| Crystal | Space group | Case | Method | Remark | Result |
|---|---|---|---|---|---|
| HfZn2Ga2(110) surface | No. 63 | 7.6 Å film | r²SCAN+rVV10+SOC | doubtful | D(E) averaged from about 0.2 eV below to about 0.2 eV above EF 0.297 states/eV per atom |
| Ni8P | I4/mmm | (110) surface, 10.3 Å film | DFT-r2SCAN | - | D(E) averaged from about 0.2 eV below to about 0.2 eV above EF 1.038 states/eV per atom; spin polarisation of the electronic states near the Fermi level -57.09 %; highest spin moment of any atom 0.574 μ_B |
| Ir2Ni | - | film with its surfaces parallel to the (001) planes, about 12 Å thick ({110} on the underlying cubic axes) | DFT-PBEsol | - | D(E) averaged from about 0.2 eV below to about 0.2 eV above EF 1.498 states/eV per atom |
| VAu3 | P4/nmm | (110) surface, 6.6 Å film | DFT-PBEsol | - | D(E) averaged from about 0.2 eV below to about 0.2 eV above EF 0.712 states/eV per atom; spin polarisation of the electronic states near the Fermi level -13.62 %; highest spin moment of any atom 1.209 μ_B |
| LiCu2Si | Fm-3m | - | DFT-r2SCAN | - | D(E) averaged from about 0.2 eV below to about 0.2 eV above EF 0.214 states/eV per atom; average band velocity magnitude at EF 11.05 10⁵ m/s |
| Hf2RuAl3 | P63/mmc | (10-10) surface, 9.0 Å film | DFT-r2SCAN | - | D(E) averaged from about 0.2 eV below to about 0.2 eV above EF 0.719 states/eV per atom |
| Pt | - | - | r²SCAN+SOC | - | D(E) averaged from about 0.2 eV below to about 0.2 eV above EF 1.592 states/eV per atom; average band velocity magnitude at EF 4.080 10⁵ m/s |
| Sc3As2S | - | film with its surfaces parallel to the (010) planes, about 8 Å thick, with Ga for the outermost Sc | BEEF-vdW | - | D(E) averaged from about 0.2 eV below to about 0.2 eV above EF 0.290 states/eV per atom |
| Ni3Sn2Sb2 | No. 8 | - | r²SCAN+rVV10 | - | D(E) averaged from about 0.2 eV below to about 0.2 eV above EF 0.397 states/eV per atom |
| Pt3Au | Pmmm | (110) surface, 11.4 Å film | DFT-PBEsol | - | D(E) averaged from about 0.2 eV below to about 0.2 eV above EF 1.606 states/eV per atom |
| AgInSn2(110) surface | No. 123 | 11.7 Å film | optB88-vdW | - | D(E) averaged from about 0.2 eV below to about 0.2 eV above EF 0.482 states/eV per atom |
| La6CSb2 | No. 225 | - | DFT-r2SCAN | - | D(E) averaged from about 0.2 eV below to about 0.2 eV above EF 1.199 states/eV per atom |
| Ta5Mo(110) surface | No. 123 | 9.2 Å film | DFT-HSE06 | - | D(E) averaged from about 0.2 eV below to about 0.2 eV above EF 0.830 states/eV per atom |
| Po | R-3m | (0001) surface, 12.6 Å film | DFT (LDA) | doubtful | D(E) averaged from about 0.2 eV below to about 0.2 eV above EF 1.030 states/eV per atom |
| UOS(100) surface | No. 129 | 7.5 Å film | DFT-PBEsol | doubtful | D(E) averaged from about 0.2 eV below to about 0.2 eV above EF 1.825 states/eV per atom; spin polarisation of the electronic states near the Fermi level 96.17 % |
| Ca2AuGa | No. 38 | - | HISS | - | D(E) averaged from about 0.2 eV below to about 0.2 eV above EF 0.653 states/eV per atom; average band velocity magnitude at EF 5.451 10⁵ m/s |
| MgZnGa(010) surface | No. 12 | 8.5 Å film | DFT-r2SCAN | doubtful | D(E) averaged from about 0.2 eV below to about 0.2 eV above EF 0.417 states/eV per atom |
| TiNi4P2(001) surface | No. 136 | 5.3 Å film | DFT-r2SCAN | - | D(E) averaged from about 0.2 eV below to about 0.2 eV above EF 0.950 states/eV per atom |
| BaInP | No. 129 | - | GAM | - | D(E) averaged from about 0.2 eV below to about 0.2 eV above EF 0.226 states/eV per atom |
| Nb3Cr(110) surface | No. 225 | 6.7 Å film | DFT-r2SCAN | doubtful | D(E) averaged from about 0.2 eV below to about 0.2 eV above EF 1.281 states/eV per atom |
| Hf2TaMoSi2(100) surface | No. 31 | 7.0 Å film | DFT-r2SCAN | - | D(E) averaged from about 0.2 eV below to about 0.2 eV above EF 0.582 states/eV per atom |
| ordered Ta0.5Nb0.5Mo(110) surface | No. 123 | 9.0 Å film | DFT-PBEsol | - | D(E) averaged from about 0.2 eV below to about 0.2 eV above EF 0.920 states/eV per atom |
| Zr4ZnGaC2(11-20) surface | No. 187 | 4.9 Å film | DFT-r2SCAN | - | D(E) averaged from about 0.2 eV below to about 0.2 eV above EF 0.837 states/eV per atom |
| Ir2InGa | P4/mmm | - | DFT-HSE06 | - | D(E) averaged from about 0.2 eV below to about 0.2 eV above EF 0.254 states/eV per atom; average band velocity magnitude at EF 9.346 10⁵ m/s |
| SrNi2Ga2 | - | film with its surfaces parallel to the (101) planes, about 12 Å thick (on the ordered crystal's own axes), with In for the outermost Ga | DFT-HSE06 | doubtful | D(E) averaged from about 0.2 eV below to about 0.2 eV above EF 0.378 states/eV per atom |
| TiIrZn2(100) surface | No. 11 | 9.9 Å film | DFT-r2SCAN | - | D(E) averaged from about 0.2 eV below to about 0.2 eV above EF 0.578 states/eV per atom |
| Y2NiZn(110) surface | No. 123 | 4.8 Å film | DFT-HSE06 | - | D(E) averaged from about 0.2 eV below to about 0.2 eV above EF 0.604 states/eV per atom |
| Ir3Si | No. 140 | - | r²SCAN+SOC | - | D(E) averaged from about 0.2 eV below to about 0.2 eV above EF 0.547 states/eV per atom |
| Hf5Mn4Fe | P4/mmm | (110) surface, 8.8 Å film | DFT-PBEsol | - | D(E) averaged from about 0.2 eV below to about 0.2 eV above EF 1.139 states/eV per atom; spin polarisation of the electronic states near the Fermi level -56.09 %; highest spin moment of any atom 2.437 μ_B |
| Pt2Cu | Cmcm | (001) surface, 7.7 Å film | rMS-RPBEl | - | D(E) averaged from about 0.2 eV below to about 0.2 eV above EF 1.023 states/eV per atom |
| Nb11Mo(010) surface | No. 65 | 6.9 Å film | HSE03 | - | D(E) averaged from about 0.2 eV below to about 0.2 eV above EF 1.090 states/eV per atom |
| ordered NiGa0.8Al0.2 | No. 123 | - | HSEsol | - | D(E) averaged from about 0.2 eV below to about 0.2 eV above EF 0.278 states/eV per atom |